Simulation summary

compound & case & theory & remark & result \\
\hline
a-Si3N4 with 4.3 NH2/nm² and 4.3 NH/nm² & bis(ethylcyclopentadienyl)ruthenium adsorbed on a full inhibitor layer of acetylacetone (enol) (bound by Hacac + NH2* → C5H7O2* + NH3; 3.4 per nm²), less one molecule per cell,, 1.16 nm² supercell & transition-state theory on r2SCAN+rVV10 & not checked against measurements; one patch of a glass that a learned potential made; the slab has a lower form; with estimated vibrations & Arrhenius activation energy for molecular desorption (250 °C) 0.73 eV; base-10 logarithm of the Arrhenius A factor for non-dissociative desorption in s⁻¹ at 250 °C 18.2; log10 k_des (k_des in s⁻¹) for desorption of the intact molecule at 150 °C 9.5; log10 k_des (k_des in s⁻¹) for desorption of the intact molecule at 250 °C 11.2; log10 k_des (k_des in s⁻¹) for desorption of the intact molecule at 350 °C 12.3 \\
amorphous SiO2 with 4.1 OH/nm² & bis(ethylcyclopentadienyl)ruthenium adsorbed on a full inhibitor layer of 1,3-diisopropylimidazol-2-ylidene (bound by IiPr + H* → C9H17N2*; 0.7 per nm²), 1.45 nm² supercell & transition-state theory on optB88-vdW//r2SCAN+rVV10 & not checked against measurements; one patch of a glass that a learned potential made; the slab has a lower form; with estimated vibrations & Arrhenius activation energy for molecular desorption (250 °C) 1.04 eV; log10 k_des (k_des in s⁻¹) for desorption of the intact molecule at 150 °C 5.8; log10 k_des (k_des in s⁻¹) for desorption of the intact molecule at 250 °C 8.2; log10 k_des (k_des in s⁻¹) for desorption of the intact molecule at 350 °C 9.8 \\
(001)-oriented monoclinic HfO2 with an aminated surface of 3.8 NH2 bridges and 3.8 OH bridges per nm² & butanethiol adsorbed, 1.06 nm² supercell & transition-state theory on r2SCAN+rVV10 & not checked against measurements; the slab has a lower form & Arrhenius activation energy for molecular desorption (250 °C) 0.74 eV; base-10 logarithm of the Arrhenius A factor for non-dissociative desorption in s⁻¹ at 250 °C 17.7; log10 k_des (k_des in s⁻¹) for desorption of the intact molecule at 150 °C 8.9; log10 k_des (k_des in s⁻¹) for desorption of the intact molecule at 250 °C 10.6; log10 k_des (k_des in s⁻¹) for desorption of the intact molecule at 350 °C 11.7; log10 k_des (k_des in s⁻¹) for desorption of the intact molecule at 450 °C 12.5 \\
amorphous Al2O3 with 7.2 OH/nm² & H2O adsorbed on a full inhibitor layer of ethanol (bound by EtOH + OH* → C2H5O* + H2O; 5.4 per nm²), 1.11 nm² supercell & transition-state theory on rev-vdW-DF2//r2SCAN+rVV10 & r2SCAN+rVV10 missed its lab check on layers' densities and losses; one patch of a glass that a learned potential made; the reference surface relaxed to a lower form; the slab has a lower form & Arrhenius activation energy for molecular desorption (250 °C) 0.66 eV; log10 k_des (k_des in s⁻¹) for desorption of the intact molecule at 150 °C 8.3; log10 k_des (k_des in s⁻¹) for desorption of the intact molecule at 250 °C 9.8; log10 k_des (k_des in s⁻¹) for desorption of the intact molecule at 350 °C 10.8; log10 k_des (k_des in s⁻¹) for desorption of the intact molecule at 450 °C 11.5 \\